First-principles data

* AgAsCu2Te4 in I-42m: r2SCAN meta-GGA volume 28.0 Å³/atom